DFT results

According to MACE-MPA-0 (machine-learned potential), AlGa$_2$InO$_6$ (No. 8) has a G$_H$ of 61.23 GPa, a Hill Young's modulus E$_H$ of 160.6 GPa, a polycrystalline Poisson's ratio ν (Hill average) of 0.312, an isotropic aggregate V$_P$ of 6.429 km/s, an isotropic aggregate V$_S$ of 3.362 km/s and an elastic-constant Debye temperature T$_D$ of 495.2 K.

According to LDA, WCrB$_2$ (No. 38) (-1.2% (100) biaxial strain) has a distance from B to its farthest first-shell neighbor of 1.794 angstrom and a lattice strain Δd/d$_0$ of the (100) planes of 0.821 %.

At the PET-OMat-S (machine-learned potential) level, AlBAsSb (No. 160) (remark: doubtful: it relaxed to a cell whose proportions differ from the given one's by over 8%) shows a volume of 20.9 Å^3/atom.

According to r2SCAN+D3(BJ), Zn$_2$SSe (No. 156) (pressurized to 2 GPa) has a lowest optical-branch frequency at the BZ center (negative for an imaginary mode) of 45.28 cm-1.